When OsLiRbCl6 [P312] is calculated with r2SCAN+rVV10, the cohesive energy with spin-orbit coupling is 3.41 eV/atom.
When hexagonal tungsten disilicide [P6222] is calculated with r²SCAN, the cohesive energy with spin-orbit coupling is 5.85 eV/atom.
When NaW2O2F9 [P2/c] is calculated with r2SCAN+rVV10, the cohesive energy with spin-orbit coupling is 5.06 eV/atom.
We ran r²SCAN on PtNaKH6 [P312] and found that its cohesive energy with spin-orbit coupling is 2.73 eV/atom.